DFT results

crystal	space group	case	method	remark	result
c-In₂O₃	-	Al_In-N_O complex, charge 0, spin 1/2, on the In site with 6 O at a mean 2.18 Å, about C1 symmetry, nucleus: In with 5 O at 2.11 to 2.22 Å and 1 N at 2.47 Å, 2.47 Å from the atom with the most spin	HSE06	the isotropic part lacks core polarization	isotropic part of the ¹¹⁵In hyperfine interaction -174 MHz; axial hyperfine parameter b for indium-115 (with A∥ = a + 2b) 17.9 MHz
bare monoclinic ZrO2(-111)	-	surface Zr atom (bonded to 6 O, and to Cl of the adsorbate; 1.3 Å below the adsorbate-free surface's top heavy atom; one of 2 alike) beside intact adsorbed MoOCl4, coverage 0.75 per nm²	HSE06 ΔSCF on r2SCAN+rVV10 geometries	its lab check passed, but had no case like this; partly dissociated, with a bond stretched by over 18%; less sure for a transition metal in a compound	Zr 3d5/2 binding energy shift relative to the substrate peak 0.03 eV
pristine TiN(100)	-	surface Ti atom (bonded to 5 N, and to Cl of the adsorbate; 0.1 Å below the adsorbate-free surface's top heavy atom; one of 2 alike) beside reacted SiMe2Cl2 (split into C2H6ClSi (on Ti) and Cl (on Ti)), coverage 0.86 per nm²	PBEsol ΔSCF on r2SCAN+rVV10 geometries	its lab check passed, but had no case like this; its calibration, in a metal, may not carry over; other products may be lower	Ti 2p3/2 binding energy (referenced to the Fermi level, calibrated to one measured line) 454.95 eV
nitrided SiO₂/Si(001)	-	added N atom (bonded to 1 H at 1.02 Å and 2 Si at 1.71 to 1.73 Å; 0.8 Å into the Si from the interface) at a regular Si-Si bond with added NH (charge 0; 0.8 Å into the Si from the interface) in a stack	HSE06	one small model of the interface	IAO atomic charge of nitrogen in the electronic ground state -1.03 e
single S atom inserted into amorphous W₂N	-	mean over cells, most stable site half filled in equilibrium with ideal triplet S2 gas	r²SCAN	not checked against measurements; a site's energy may be too low, if the glass itself settled; a cell of the glass isn't fully settled; a most stable site has a host atom moved to another place, and a lower one may have been missed; the glass itself settled at a site, which makes this unsure; a learned potential made the glass	decadic logarithm of the 25 °C gas pressure in bars -46.3; decadic logarithm of the 100 °C gas pressure in bars -34.9; decadic logarithm of the 400 °C gas pressure in bars -14.8
β-Si3N4(0001) with 6.0 NH2 and 6.0 NH per nm²	-	band of the symmetric N-H stretch of weakly hydrogen-bonded NH2 bonded to Hf and Si (the higher in wavenumber of 2 such; one mode per cell) at the reacting site after the step N-HfCl2(NH2)* + NH3 → N-HfCl(NH2)2* + HCl (earlier: HfCl4 binds at N-H and loses Cl as HCl, then NH3 replaces the grafted group's Cl with NH2, releasing HCl), 1.5 nm² cell	PBEsol	the product may have lower forms	average length of the stretching bonds 1.022 Å
amorphous phase of In-Ga-Zn-O with 2:1:3 cation stoichiometry	-	Zn atom (bonded to 4 O; 3.22 Å from the defect) at interstitial H (charge +1; as a hydroxyl; nearest metals Zn at 2.4 Å, Zn at 2.5 Å, Zn at 2.6 Å, Ga at 2.9 Å and Zn at 3.2 Å)	r²SCAN	such values missed their lab check; a learned potential made the glass; includes a lasting rearrangement of the glass	⁶⁷Zn quadrupole coupling constant (C_Q) 19.4 MHz; quadrupole asymmetry parameter η 0.61
hydroxylated α-Al₂O₃(0001) termination with 15.3 μ-OH/nm²	-	F atom (bonded to P) of intact adsorbed PF5, coverage 0.73 per nm²	HSE06 ΔSCF on r2SCAN+rVV10 geometries	not checked against measurements; at best metastable, as a reacted form is lower; a bond of the surface opens	F 1s CLS relative to gas-phase PF₅ (F bonded to P, averaged over 5 atoms) -4.00 eV
rutile TiO₂	-	Ir_Ti center, charge +2, spin 3/2, about D2h symmetry, nucleus: Ti with 6 O at 1.86 to 2.06 Å, 3.06 Å from the atom with the most spin, mean of 2 alike	HSE06	not checked against measurements	nuclear quadrupole coupling constant CQ of ⁴⁷Ti 11.1 MHz; η 0.89
GaAl3P4	P-43m	Li on Ga's site, an ordered alloy	DD-RSH-CAM	a charge may not be stable	ε(0/4+) − Ev 0.27 eV; Ec − ε(0/4+) 2.19 eV
pristine GaN(10-10)	-	surface Ga atom (bonded to 3 N, and to C of the adsorbate; 0.2 Å above the adsorbate-free surface's top heavy atom) beside reacted AlMe2Cl (split into CH3AlCl (on Ga and N) and CH3 (on Ga)), coverage 1.01 per nm²	r2SCAN on r2SCAN+rVV10 geometries	other products may be lower	atoms-in-molecules (AIM) charge on Ga in the ground state 1.48 e; Ga Bader charge (core-hole state, incl. hole charge) 1.77 e
the reaction HCHO* → CH2* + O* on Mo(110) precovered with 2.3 acac per nm²	-	1.75 nm² cell, acac: acetylacetonate	rev-vdW-DF2	this method missed its lab check on clean surfaces' barriers; the layer has a lower arrangement that the search missed; the clean surface's cell may differ in width	difference in gas-referenced transition-state energy between the covered and clean surfaces (covered − clean) 0.48 eV
O vacancy with added 2 H near the interface of SiO2 on Si0.75Ge0.25(110) strained to Si	-	0.3 Å into the amorphous SiO2 from interface 1	HSE06	one site in one model; a metastable level; the passivant doesn't stay bonded at the defect; this method missed its lab check	thermodynamic charge-state transition energy (+2/+1) from the valence band top of Si₀.₇₅Ge₀.₂₅ 0.46 eV
Si0.5Ge0.5(100)-(2×1), with one Cl on each dimer atom	-	surface Ge atom (bonded to H and 3 Si; 2.0 Å below the adsorbate-free surface's top heavy atom) beside reacted trisilylamine (split into ClH8NSi3 (with Cl from the slab, with no bond to the surface) and H (on Ge)), coverage 0.82 per nm²	r2SCAN ΔSCF on r2SCAN+rVV10 geometries	its lab check passed, but had no case like this; one random arrangement of the alloy; a 3p hole stands in for the 3d one; other products may be lower	Ge 3d5/2 binding energy (referenced to the vacuum level of the adsorbate-free surface, calibrated to one measured line) 35.10 eV; Ge 3d5/2 binding energy shift relative to the substrate peak 0.12 eV; Ge 3d5/2 initial-state shift vs. the substrate line -0.12 eV; final-state component of the Ge 3d5/2 CLS (referenced to the substrate line) 0.24 eV
Ga-site vacancy with H added, near the interface of Al₂O₃ on GaN(0001)	-	3.4 Å into the GaN from interface 1, the Ga face, (0001), of GaN against Al2O3	HSE06	one site in one model; the defect moves or rebonds away from this site; this method missed its lab check	isotropic 14N hyperfine parameter at the most spin-polarized atom in charge state +3 38.6 MHz
amorphous Ga-Zn-O with Ga:Zn = 1:5	-	O atom (bonded to 1 Ga and 2 Zn; 3.14 Å from the defect) at an O vacancy (charge +2; the missing O was bonded to 1 Ga and 3 Zn; nearest metals Zn at 2.0 Å, Zn at 2.4 Å, Zn at 2.6 Å, Ga at 2.6 Å and Zn at 3.0 Å)	LAK on r2SCAN geometries	such values missed their lab check; a learned potential made the glass	¹⁷O quadrupole coupling constant (C_Q) -2.56 MHz
AlN	-	Ga_Al-Si_Al complex, in its lowest form at each charge	HSE06	not checked against measurements	ΔE_form at ε_vol = -1.5% (hydrostatic), q = +1, EF at VBM -27 meV; ΔE_form at ε_vol = +1.5% (hydrostatic), q = +1, EF at VBM 28 meV; ΔE_form (-2% biaxial strain, (001) plane, q = +1, EF at VBM) -265 meV; ΔE_form (+2% biaxial strain, (001) plane, q = +1, EF at VBM) 278 meV; strain-induced shift in formation energy for the lowest-energy defect orientation, uniaxial stress along [100], -1% strain, q = +1, EF = E_VBM -53 meV; strain-induced shift in formation energy for the lowest-energy defect orientation, uniaxial stress along [100], +1% strain, q = +1, EF = E_VBM 50 meV
[Mg(C₅H₇O₂)(OH)(H₂O)₃] (solvent: water)	-	octahedral, singlet, ligand bound by 2 carbonyl O; ligand, in any protonation state: acetylacetonate	ωB97M-V/SMD//B3LYP-D4 with no outer waters	-	IAO charge on Mg 1.64 e; intrinsic atomic orbital charge on the acetylacetonate ligand -0.86 e; average IAO charge per water ligand 0.04 e; IAO partial charge of the OH ligand -0.90 e; charge of the most positive hydrogen atom in the intrinsic atomic orbital basis 0.427 e
a single Sb adatom at a close-packed step of Au(100)	-	-	transition-state theory on RPBE with r2SCAN+rVV10's prefactor	the same calculation in r2SCAN+rVV10 missed its lab check on barriers	hop frequency per pathway on the terrace at 25 °C 0.019 s⁻¹; hop frequency per pathway on the terrace at 100 °C 13 s⁻¹; hop frequency per pathway on the terrace at 250 °C 21000 s⁻¹; hop frequency per pathway on the terrace at 400 °C 1.3e+06 s⁻¹
amorphous In-Zn-O with In:Zn = 5:1	-	O atom (bonded to 2 In and 2 Zn at 1.93 to 2.16 Å), defect-free, quenched sample 7	r²SCAN	such values missed their lab check; a learned potential made the glass	¹⁷O quadrupole coupling constant (C_Q) 1.07 MHz; quadrupole asymmetry parameter η 0.41
zinc at a Σ = 27 (115)[1-10] symmetrical tilt boundary in an fcc copper bicrystal	-	substituting for Cu 1.0 Å from the boundary plane, one solute atom per 1.00 nm²	r²SCAN	this method missed its lab check	segregation energy relative to a substitutional site in bulk Cu (negative = favorable segregation) -0.06 eV
Al₂O₃ layer on the (0001) surface of Al₀.₂₅Ga₀.₇₅N	-	O atom (bonded to 2 Al at 1.70 to 1.72 Å with an angle of 119°; 2.4 Å from the defect's centre; 5.2 Å into the amorphous Al2O3 from the interface at the Ga face (0001) of Al0.25Ga0.75N) at interstitial H (charge -1; 3.4 Å into the amorphous Al2O3 from the interface at the Ga face (0001) of Al0.25Ga0.75N) in a stack	r2SCAN ΔSCF on HSE06 geometries	atoms' shifts narrowly missed their lab check; one small model of the interface; the glass has partly ordered	EB(O 1s, with defect) − EB(O 1s, same atom without defect) -0.35 eV
non-crystalline Si₂N₂O with 1.7 NH₂, 3.4 OH and 3.4 NH terminations per nm²	-	Al atom (bonded to 2 C and Cl, and to O of the surface) of intact adsorbed AlMe2Cl, coverage 0.85 per nm²	PBEsol ΔSCF on r2SCAN+rVV10 geometries	its lab check passed, but had no case like this; one small patch, and a learned potential made the glass; the surface is metastable, as it has a lower form; its calibration, in a metal, may not carry over	Al 2p3/2 binding energy (referenced to the vacuum level of the adsorbate-free surface, calibrated to one measured line) 78.30 eV
bare Ir(111) substrate	-	ordered monolayer of the thiol C2H6S (R-SH → RS* + ½ H2, R = ethyl), 4.49 molecules per nm², 2 per cell	BEEF-vdW on rev-vdW-DF2 geometries	this kind of calculation missed its lab check; such changes were mostly too negative	ΔΦ -1.94 eV
amorphous In-Zn-O with In:Zn = 1:2	-	O atom (bonded to 2 In and 2 Zn; 3.35 Å from the defect) at an O vacancy (charge +2; the missing O was bonded to 2 In and 2 Zn; nearest metals Zn at 1.9 Å, In at 1.9 Å, Zn at 2.0 Å, In at 2.5 Å and Zn at 3.0 Å)	LAK on r2SCAN geometries	such values missed their lab check; a learned potential made the glass	¹⁷O quadrupole coupling constant (C_Q) 3.09 MHz
gas-phase ligand exchange Ir(hfac)(CO)2 + SiH3N(CH3)2 → Ir(N(CH3)2)(CO)2 + SiH3OC(CF3)(CHC(CF3)(O))	-	hfac: hexafluoroacetylacetonate	ωB97M-V//ωB97X-D3(BJ)	not checked against measurements; the saddle lies below the separated products; a far lower saddle may exist	enthalpy barrier at 298 K with respect to the free reactants on the singlet potential energy surface 43.0 kJ mol⁻¹
BF₃ adsorbed at the bare (001) face of monoclinic HfO₂	-	coverage 0.95 per nm², reacted: split into BF2 (on Hf and O) and F (on Hf), 1 B-F bond opened	RPBE-D3//r2SCAN+rVV10	not checked against measurements; the surface is metastable, as it has a lower form; other products may be lower	reactive adsorption energy from the gas (negative if exothermic) -3.15 eV
V_O defect in a stack of m-HfO₂(010) sandwiched between TiN(001) electrodes, with added O at an areal density of 7.5 nm⁻²	-	7.1 Å from the electrode's outer plane at interface 1, in the monoclinic HfO2, at a site bonded to 4 Hf, 9.4×10¹³ per cm²	r²SCAN	one site in one model; only metastable here; a lone defect's would differ; not checked against measurements	ΔEf at the gate-electrode Fermi level, O₂ molecules as reference 6.22 eV; E_scav of this O onto an interior N site of the electrode, that N pushed towards or into the interface (negative = favourable) 5.52 eV; scavenging energy for moving this site's O into an existing N vacancy in the electrode (negative = favourable) 1.04 eV; energy change on moving this site's O atom to the closer interface (negative if energetically favorable) 3.91 eV
Hf	P6₃/mmc	vacancy-mediated Na diffusion, on Hf's site, paired with a vacancy of Hf	PBEsol on r2SCAN geometries	the same calculation in r2SCAN missed its lab check on differences between solutes	diffusion activation energy at the equilibrium vacancy concentration 3.19 eV; diffusion activation energy at constant vacancy concentration 0.84 eV
Al₂MgO₄ spinel	-	Sr_Mg center	HSE06	a charge may not be stable	highest thermodynamically stable charge state 2 e
aqueous cleavage of the Si-C bond of SiF3-CH2SiH3 (a cluster model of SiC or SiCO) by OH⁻ with N(CH3)4⁺	-	3 further explicit waters, etchant at 1 mol/L, its parts already together, associative path	ωB97M-V/SMD//B3LYP-D4	this method missed its lab check; the change with temperature is unreliable	Gibbs free energy barrier at 80 °C (largest rise from the reactants or any preceding minimum) 142.1 kJ mol⁻¹; base-10 logarithm of the per-bond Eyring rate in s⁻¹ at 80 °C and a pre-associated etchant concentration of 1 mol L⁻¹ -8.2
clean NiAl(110)	-	ordered monolayer of the alcohol C18H38O (R-OH → RO* + ½ H2, R = octadecyl), 3.46 molecules per nm², 2 per cell	rev-vdW-DF2	this kind of calculation missed its lab check; such tilts were far too large	average tail tilt angle from the surface normal 51.5 °